Calculations on N-substituted 3C-SiC (F-43m) at a doping level of 3.0×10²¹ atoms/cm³ (6.25% of C lattice positions) (periodic array of neutral dopants, at the undoped r2SCAN lattice, no spin-orbit coupling) with r2SCAN (remark: not checked against measurements) yield a folding-corrected band slope dE/dk at the Fermi surface relative to the undoped band's of 1, a spectral weight retained by the unfolded band at EF of 96 %, a N band character at EF of 3.2 % and a contribution of the replaced host atom to the band at the Fermi surface before doping of 1.5 %.

Calculations on RuO4 on the (0001) surface of ruthenium precovered with 11.8 silicon atoms per nm² (1.02 nm² cell) with optB88-vdW//rev-vdW-DF2 (remark: the same calculation in rev-vdW-DF2 missed its lab check on clean surfaces; it may split as it lands; the layer has a lower arrangement that the search missed) yield an adsorption energy E_ads (negative = bound) of -8.66 eV.

Calculations on wz-AlN:Mg,V with 8.33% Mg and 4.17% V as percentages of all cation sites (stress-free, one quasi-random Al42Mg4V2N48 cell, single domain) with LDA (remark: not checked against measurements) yield an elastic constant C11 of 365 GPa, an elastic constant C12 of 140 GPa, an elastic constant C13 of 116 GPa, an elastic constant C33 of 323 GPa and an elastic constant C44 of 107 GPa.

Calculations on an O atom (neighbours Ga at 1.82 Å (which has 4 O), Zn at 1.94 Å (4 O), In at 2.04 Å (4 O)) in amorphous InGaZnO4 of low density (4.75 g/cm³) (defect-free, quenched sample 2, 1 eV broadening, energy scale calibrated to ZnO's measured peak) with LAK with a full core hole on r2SCAN geometries (remark: such values missed their lab check; a learned potential made the glass) yield a photon energy at which the O K-edge absorption cross section first reaches 0.25 Mb of 531.58 eV, an O K-edge XAS intensity-weighted average energy (IWAE, 528–548 eV) of 538.55 eV, an energy position of peak 1 of 2 in the O K-edge X-ray absorption near-edge structure of 537.2 eV and an E_peak (O K-edge XAS, 2nd of 2 peaks) of 542.2 eV.

With ωB97M-V//ωB97X-D3(BJ), we obtain for the reaction LaCl3(NH3)(g) + e⁻ → LaCl3⁻(g) + NH3⁺(g) + e⁻ (remark: not checked against measurements) a thermochemical reaction threshold ΔE(0 K) of 10.00 eV.

With ωB97M-V/SMD//B3LYP-D4, we obtain for aqueous-phase scission by HF of the Al–N linkage in the [Al(OH)3–NH2]⁻ cluster representing AlN in basic solution (3 further explicit waters, etchant at 1 mol/L, a path on which the metal first binds the new group) (remark: this method missed its lab check; includes the metal's uptake of water; the metal may hold too few waters) a relative electronic energy of the pre-reactive complex (separated reactants set to zero) of -135.5 kJ/mol, an electronic energy change from the separated reactants to the first transition state (forming the Al-F bond) of -124.7 kJ/mol, a reaction intermediate electronic energy (bond not yet cleaved, incoming non-water group coordinated to the metal, zero at infinitely separated reactants) of -175.1 kJ/mol, a ΔE(TS2, Al–N cleavage) relative to separated reactants of -152.6 kJ/mol and a relative electronic energy of the product complex (separated reactants set to zero) of -168.2 kJ/mol.

With HISS, we obtain for a Ge dangling bond back-bonded to three Ge atoms near the GeO2/Ge(001) interface (0.9 Å into the Ge from interface 1, total charge 0, reaction: Ge-H + H2O → Ge-OH + H2) (remark: one path at one site in one model; the products have a lower arrangement; not checked against measurements) a reverse barrier of 0.86 eV and an EFS − EIS of 1.07 eV.

With r2SCAN+rVV10, we obtain for the etch step NF3(g) → F (on 3 Ag) + NF2 (near the surface, with no covalent bond to it) (NF3 breaking its N-F bond) on bare silver (111) facet (1.15 nm² cell) (remark: a structure isn't fully relaxed) a Bader charge of the reacting N at the TS of 0.79 e and a Bader charge of the reacting F at the TS of -0.44 e.

Calculations on the reaction GeH4(g) + Cl* → H* + GeH3Cl(g) (exchange with a surface group; the two bonds swap partners) at a surface Si atom on Cl-covered Si(001)-2×1, strained by −1.5% in its plane (2.29 nm² cell) with r2SCAN+rVV10 (remark: not checked against measurements; includes a rearrangement after desorption) yield an overall activation energy, largest rise from any state to a later one, with desorption included of 1.70 eV.

Calculations on an ordered monolayer of the thiol C7H8S (R-SH → RS* + ½ H2, R = benzyl) on pristine (111) facet of Cu (3.64 molecules per nm², 1 per cell) with optB88-vdW on rev-vdW-DF2 geometries (remark: not checked against measurements; noisy by about 0.05 eV) yield a surface work function prior to functionalisation of 5.08 eV.

With DD-r2SCAN, we obtain for V_S in cubic zinc sulphide (in its lowest form at each charge) (remark: not checked against measurements) a lowest principal elastic dipole moment at charge -1 and EF = Ev (positive sign: defect expands the lattice) of -13.6 eV, an intermediate principal value of the elastic dipole tensor (positive = expansive) for charge state -1, Fermi level at the VBM of -13.6 eV and a largest principal value of the elastic dipole tensor in charge state -1 with the Fermi level at the VBM (positive for lattice expansion) of -8.4 eV.

Calculations on Al(C2H5)Cl(ads) → AlCl(ads) + C2H5(ads) on γ-TiAl(110) with Al termination with rev-vdW-DF2 yield an Al-C separation at the saddle point for the dissociating bond of 2.60 angstrom, a ν_imag of the transition state (magnitude, slab frozen) of 57 cm-1, a net atomic Bader charges summed over the adsorbate in the transition state of -0.95 e and an E_ZPE(TS) − E_ZPE(IS) of -0.02 eV.

With rev-vdW-DF2, we obtain for C in place of one Pt atom 1.0 Å below the Si-terminated PtSi(011) surface (axes b < a < c, C relaxes off the site) a C height above the topmost atoms of the clean surface of -1.26 angstrom, a displacement Δr of C from its nominal lattice site of 0.94 angstrom, a d_min(C–Si) of 1.86 angstrom, a d_min(C–Pt) of 2.27 angstrom, a partial charge on C from Bader analysis of -2.38 e and a maximal displacement magnitude among host atoms of 1.07 angstrom.

Calculations on wurtzite AlN with Yb on 33.3% of the cation sites (stress-free, one quasi-random Al32Yb16N48 cell, lowest unconstrained path found for polarization reversal in 48 formula units) with HSE06 on r2SCAN+rVV10 geometries (remark: not checked against measurements) yield a ferroelectric switching energy barrier of 40.0 meV per formula unit.

With ωB97M-V without VV10//ωB97X-D3(BJ), we obtain for gaseous PH2(SH) (name: (sulfanyl)phosphine) a permanent dipole moment (PDM) of 0.54 D.

With r2SCAN, we obtain for H_i in zinc-blende aluminum arsenide (space group F-43m) (charge -1, C2v symmetry, local vibrational mode: the highest of 4) (remark: the cell may be too small) a proportion of the vibrational mode's kinetic energy localised on the hydrogen of the defect of 0.99 and an angle of the mode eigenvector to a ⟨110⟩ axis at the defect's hydrogen atom of 2 deg.

With r2SCAN on r2SCAN+rVV10 geometries, we obtain for an F atom (in F4P; bonded to P; F-P 1.59 Å; one of 2 alike) of reacted PF5 (split into F4HOP (with OH from the slab, with no bond to the surface) and F (on Al)) on (0001)-oriented α-Al2O3 with its surface hydroxylated to 15.3 bridging OH per nm² (coverage 0.73 per nm²) (remark: other products may be lower) a Bader charge on F in the ground state of -0.80 e, a final-state Bader charge of F, including the core-hole charge of 0.01 e, a change in adsorbate Bader electron population from the ground state to the core-hole state (overestimates electron transfer) of 0.12 and a spread of the F 1s initial-state shifts across like atoms (highest minus lowest) of 0.15 eV.

Calculations on vacancy-compensated Mg-doped Pca2₁ ZrO2, Mg on 3.12% of cation sites and vacancies on 1.56% of O sites ((001) film at +2% biaxial strain, one quasi-random Zr31MgO63 cell) with r2SCAN+rVV10 yield a theoretical density of 5.745 g cm⁻³ and an effective frequency of the polar phonons of 283 cm-1.

With r2SCAN+rVV10, we obtain for one Y atom on free-standing pristine monolayer InSe (where it lands, in a periodic sheet of 64 atoms) an E_HOMO vs. vacuum level on the side with the atom of -4.57 eV and a LUMO energy referenced to vacuum at the atom-bearing face of -4.04 eV.

Calculations on Fe_i in wurtzite gallium nitride (with the pure elements as reservoirs) with HSE06 (remark: a lower state may be missing; a hybrid suits this metal reservoir poorly; not checked against measurements) yield a defect formation enthalpy with the Fermi energy at midgap of 4.23 eV, a stable charge state q at midgap EF of 2 e, a formation energy in the +3 charge state with the Fermi level at the valence band maximum of 0.86 eV, a formation energy in the +2 charge state with the Fermi level at the valence band maximum of 1.02 eV and a formation energy in the +1 charge state with the Fermi level at the valence band maximum of 2.80 eV.

With transition-state theory on HSE06-D3(BJ)//r2SCAN+rVV10, we obtain for the reaction O-SiHMe(OEt)* + H2O → O-SiHMe(OH)* + EtOH (co-reactant's ligand exchange; following O-H* + SiHMe(OEt)2 → O-SiHMe(OEt)* + EtOH; the grafted Si is bonded to one O of the surface) on a-SiO2 with 4.1 OH/nm² (1.45 nm² cell) (remark: r2SCAN+rVV10 missed its lab check on barriers; one patch of a glass that a learned potential made) a log k (base 10, s⁻¹) referenced to the adsorbed state, T = 300 °C of 3.2 and a log k (base 10, s⁻¹) referenced to the adsorbed state, T = 400 °C of 4.3.

With r2SCAN, we obtain for silicon at the coincidence-lattice interface of molybdenum (110) with the oxygen-terminated (0001) face of α-quartz SiO2 (most stable interstitial site, one solute atom per 1.19 nm², matched at 17:6 surface cells, rotated by 4.7°, SiO2 strained by -0.9% and -4.3%) (remark: not checked against measurements; an idealized interface, with no sites tried inside the SiO2; the partner has distorted) an energy of the segregated solute minus that of the solute on a substitutional site in bulk Mo of -0.57 eV.

With r2SCAN, we obtain for Co diffusing interstitially in 3C-silicon carbide (path: the lowest for long-range travel, charge 0) (remark: not checked against measurements) a migration barrier Em of 2.54 eV, a migration volume (positive if pressure raises the barrier) of 4.6 Å^3, a lowest slope of migration energy vs. tensile biaxial strain in the (001) plane among hop orientations of -147 meV/%, a highest slope of migration energy vs. tensile biaxial strain in the (001) plane among hop orientations of -59 meV/%, a min. dE_m/dε over orientations (uniaxial stress ∥ [110], tensile ε > 0) of -115 meV/% and a max. dE_m/dε over orientations (uniaxial stress ∥ [110], tensile ε > 0) of 22 meV/%.

With HSE06, we obtain for hydrogen at an interstitial site near the junction of monoclinic-phase HfO2(001) and amorphous SiO2 (0.5 Å into the amorphous SiO2 from interface 1, bonded to 1 O at charge +1, bonded to 2 Hf at charge -1) (remark: one site in one model; its depth differs with its charge; this method missed its lab check; includes rebonding) a configuration-coordinate difference ΔQ between the +1 and -1 charge states of 8.0 amu^½ Å.

With harmonic transition-state theory on rev-vdW-DF2, we obtain for the reaction AlCl2* → AlCl* + Cl* on Al-terminated Al3Ti(110) (remark: this method missed its lab check on barriers) a log10 of the forward rate coefficient in s⁻¹ at 200 °C of 8.8, a log10 of the forward rate coefficient in s⁻¹ at 300 °C of 9.5, a log10 of the forward rate coefficient in s⁻¹ at 400 °C of 10.0 and a common logarithm of the rate constant of the back reaction in s⁻¹ per site, at 300 °C and unit coverages of 12.2.

With PBEsol, we obtain for the Σ27 (552)[1-10] symmetric tilt grain boundary in CsCl-type RuAl (remark: not checked against measurements) an interfacial work of separation of 3.93 J/m².

With DD-PBE0 on HSE06 geometries, we obtain for V_Hf in hafnia (HfO2) (space group Pca21) (charge -1, spin 1/2, about C1 symmetry) (remark: the state is in doubt; the electron may be partly the host's own) a total hafnium spin population of 0.01 electrons and a total oxygen spin population of 0.99 electrons.

With r2SCAN, we obtain for thin melt-quenched Al2O3 liner on MnP-type PdSi(010) (layer of 51 atoms per nm², mean of 2 samples, 137 Å² surface cell) (remark: a learned potential made the layer) a mean Pd-Al bond length at the interface with the substrate, added-atom bonds only of 2.75 angstrom, a mean Si-Al bond length at the interface with the substrate, added-atom bonds only of 2.66 angstrom and a mean Si-O bond length at the interface with the substrate, added-atom bonds only of 1.70 angstrom.

With PBEsol + Kubo-Greenwood, we obtain for a-NiSi (melt-quenched, atoms at rest) (remark: the same calculation in r2SCAN missed its lab check on glasses; a learned potential made the glass) a zero-temperature resistivity of 161 micro-ohm cm.

With rev-vdW-DF2, we obtain for the reaction cyclo[CH2CH2CH2CHCH]* → cyclo[CH2CH2CHCHCH]* + H* on Mo(110) (remark: this method missed its lab check) a transition-state energy relative to the adsorbed reactant of 0.34 eV and a transition-state energy relative to the gas-phase reactant of -1.49 eV.

Calculations on MnP-type RhSb (r2SCAN structure, axes b < a < c) with r2SCAN + Boltzmann transport with a constant mean free path (remark: this method missed its lab check; the mean Hall coefficient's sign depends on the scattering that is assumed; the bands' parts of the mean Hall coefficient nearly cancel, so unequal scattering could change even its sign) yield an initial slope dρ_H/dB of the ordinary Hall resistivity for B ∥ a at 295 K (negative if electron-like) of 0.876 ×10⁻¹⁰ m³/C, an ordinary low-field Hall coefficient RH for B ∥ b at 295 K (negative for electrons) of -4.36 ×10⁻¹⁰ m³/C, a low-field ordinary Hall coefficient RH at 295 K for B ∥ c of 0.293 ×10⁻¹⁰ m³/C and an orientationally averaged weak-field ordinary Hall coefficient at 295 K of -1.06 ×10⁻¹⁰ m³/C.

Calculations on interstitial Cu inside the layer in free-standing monolayer InSe with HSE06 (remark: the same atoms are lower as another defect; a carrier spreads over the cell; such sites, shapes and spins missed their lab check) yield a net spin magnetic moment (q = 0) of 1 Bohr magnetons, a nearest-neighbour Cu–Se distance in charge state 0 of 2.38 angstrom and a QB(Cu) at q = 0 of 0.16 e.